DFT results

Formula  Symmetry  Case  Functional  Remark  Result  measured
K₂SnSeTe  P2₁/m  -  DFT (PBEsol)  -  direction-averaged hole mass mh (harmonic mean) 0.383 m_0; G_VRH 7.04 GPa; modulus of elasticity (Hill average) 18.29 GPa; isotropic Poisson ratio (VRH) 0.298; longitudinal acoustic velocity (polycrystalline average) 2.643 km/s; transverse wave speed cT in a polycrystalline solid 1.417 km/s  -
Y₂ZnGa₃  P3m1  -  optB88-vdW  doubtful: it includes the strain energy of another functional's geometry  formation energy from the elements -0.63 eV per atom  -
ordered CaHf₀.₅Zr₀.₅Sb₂  P2/m  -  HSEsol  -  lowest Γ-point phonon frequency excluding acoustic modes (imaginary reported as negative) 58.45 1/cm  -
Ga4Se3S  Cm  -  HSE06+D3(BJ)  -  calculated band gap Eg 1.77 eV  -
GaSb  R3̄m  +2% uniaxial strain parallel to [0001]  DFT (PBEsol)  -  cell volume per atom 29.1 A^3/atom  -
Ca₂ScO₃  Immm  -  HSE12  -  cell volume per atom 12.5 A^3/atom  -
HfS3  P21/m  +1.5% uniaxial strain along [010]  HSE06+D3  -  lowest Γ-point phonon frequency excluding acoustic modes (imaginary reported as negative) 70.25 1/cm  -
inverse Heusler Mn₂RuSn  F4̄3m  -1.5% equibiaxial strain in (111), other strain components zero  DFT (PBEsol)  doubtful  lowest Γ-point phonon frequency excluding acoustic modes (imaginary reported as negative) 210.4 1/cm  -
ordered Hg₀.₂₅Mg₀.₇₅Te  P4̄3m  -  LAK  -  cell volume per atom 35.4 A^3/atom  -
RbH  R3m  fixed CsH cell  r2SCAN meta-GGA  -  average nearest-neighbour interatomic distance 3.166 angstrom; average distance from the Rb site to its 6 nearest neighbors 3.180 angstrom  -
K3RbSnGeAs4  P1  -  DFT-LDA  -  direction-averaged hole mass mh (harmonic mean) 1.097 m_0  -
BaSrPtGa  R3m  -  r2SCAN meta-GGA  -  calculated band gap Eg 0.00 eV  -
CoGe₂Al₆  P6̄2m  -  r2SCAN meta-GGA  -  mass density 4.287 g cm⁻³; average nearest-neighbour interatomic distance 2.464 angstrom; a 6.609 angstrom; c-axis lattice parameter 3.749 angstrom; average distance from the Ge site to its 9 nearest neighbors 2.735 angstrom  -
TiNbNi₂Zn₂  P3̄m1  -  PET-OMAD-S (machine-learned potential)  -  lowest Γ-point phonon frequency excluding acoustic modes (imaginary reported as negative) 92.31 1/cm  -
K₃Ag₂AuF₆  C2/m  -  HISS+SOC  -  CBM effective mass 1.30 m_0  -
MgLaNS  P4/mmm  -  PET-OMat-S+D3(BJ) (machine-learned potential)  -  cell volume per atom 18.6 A^3/atom  -
Mn₂FeNi  Pmm2  -  DFT (PBEsol)  -  cell volume per atom 10.1 A^3/atom  -
cubic perovskite KTaO₃  -  uniaxial strain ∥ [111]: +2%, transverse dimensions constant  DD-r2SCANH  -  calculated band gap Eg 4.09 eV  unstrained KTaO3 (perovskite, Pm-3m): band gap = 3.5 eV (approximate)
β-cristobalite SiO₂  I4̄2d  -  r2SCAN meta-GGA  -  a 4.962 angstrom; c-axis lattice parameter 7.325 angstrom; mass density 2.213 g cm⁻³; average nearest-neighbour interatomic distance 1.613 angstrom; mean O–neighbor distance (2 nearest neighbors) 1.613 angstrom  a = 5.07, c = 7.17 Å (β-cristobalite); SiO2 (hexagonal quartz-like): density = 2.65 g/cm³
Pb₂CdSnTe₄  P4mm  -2.4% equibiaxial strain in (110), other strain components zero  r2SCAN+SOC  -  D(E) averaged from about 0.2 eV below to about 0.2 eV above EF 0.097 states/eV per atom; energy difference ΔE with respect to the unstrained lattice 14.88 meV atom⁻¹; mean in-plane normal stress in the tension-positive convention -3.284 GPa  -
Sc2InAlN4  Pm  -  mTASK  -  calculated lowest direct band-gap energy E_dir 3.224 eV  -
InAl₂N₃  I4̄m2  +1% isotropic strain within the (001) plane  r2SCAN meta-GGA  -  relative change in the (001) interplanar spacing -1.219 %  -
ZrW₂O₈  P3̄m1  -  PET-OMat-S+D3(BJ) (machine-learned potential)  -  highest phonon frequency at q = 0 for the cell used in the calculation 1006 1/cm  -
Ni8AgAu  P2/m  -  HSEsol  doubtful: the cell isn't fully relaxed  calculated band gap Eg 0.00 eV  -